First-principles data

Crystal	Case	Method	Remark	log10 of the net turnover frequency in s⁻¹ at 150 °C, neglecting competing reactions	log10 of the net turnover frequency in s⁻¹ at 250 °C, neglecting competing reactions	log10 of the net turnover frequency in s⁻¹ at 350 °C, neglecting competing reactions
amorphous SiO2 film surface with an areal OH density of 4.1/nm²	reaction [C4H7O2]* + Ru(tmm)(CO)3 → [C4H7O2]Ru(tmm)(CO)2* + CO (Ru(tmm)(CO)3 = tricarbonyl(trimethylenemethane)ruthenium) at a full inhibitor layer of butanoic acid (bound by nPrCOOH + OH* → C4H7O2* + H2O; 3.4 per nm²), less one molecule per cell,, at a gas pressure of 10 Pa, in a 1.45 nm² simulation cell	transition-state theory on r2SCAN+rVV10	not checked against measurements; an unconfirmed saddle; one patch of a glass that a learned potential made; the separated products may be too high; the slab has a lower form; with estimated vibrations	-15.4	-12.8	-11.0